At the DD-PBE0 on HSE06 geometries level, Ta replacing Al in AlN (aluminum nitride) (charge 0, spin 1, about C3v symmetry, nucleus: Al with 4 N at 1.87 to 1.91 Å, 3.31 Å from the atom with the most spin, mean of 3 alike) (remark: the isotropic part lacks core polarization) shows a ²⁷Al Fermi contact coupling A_iso of 7.88 MHz and a ²⁷Al anisotropic hyperfine constant b (A∥ = a + 2b) of 0.60 MHz.

At the r²SCAN on HSE06 geometries level, Ge replacing Al neighboring Zr replacing Al in α-alumina (R-3c) (charge +1, spin 1/2, about C3 symmetry, nucleus: Al with 6 O at 1.82 to 2.03 Å, 3.76 Å from the atom with the most spin, mean of 3 alike) (remark: this charge is never the stable one; the isotropic part lacks core polarization) shows a ²⁷Al Fermi contact coupling A_iso of 8.14 MHz and a ²⁷Al anisotropic hyperfine constant b (A∥ = a + 2b) of 0.93 MHz.